compound & symmetry & functional & remark & CBM effective mass [mₑ] \\
\hline
AlInSiS & Cc & MS2 & - & 0.51 \\
CsScCdI$_{6}$ & P312 & GAM & - & 1.09 \\
Cs2Hg2Br2I3Cl & Pm & PBEsol+D3(BJ) & - & 0.49 \\
AgC$_{2}$N$_{3}$ & Cmcm & SOGGA & - & 0.46 \\
InAl$_{2}$NP$_{2}$ & Imm2 & DFT-HSE06 & - & 0.19 \\
HfTi$_{3}$Rh$_{4}$As$_{4}$ & P-43m & DFT-PBEsol & - & 0.60 \\
CuScSe$_{2}$ & I-42d & DFT-HSE06 & - & 0.93 \\
RbPbSbCl$_{6}$ & P312 & PBEsol+D3 & doubtful: it relaxed to a cell whose proportions differ from the given one's by over 8% & 0.70 \\
Ba2Bi2O2Te2S & C2/m & DFT-PBEsol & - & 0.27 \\
AuScTe$_{2}$ & I-42d & DFT-PBEsol & - & 0.64 \\
Mg$_{4}$Zn$_{3}$HgAs$_{4}$ & P1 & DFT-r2SCAN & - & 0.20 \\
Sr6SiGeO2 & Imm2 & HISS & - & 0.14 \\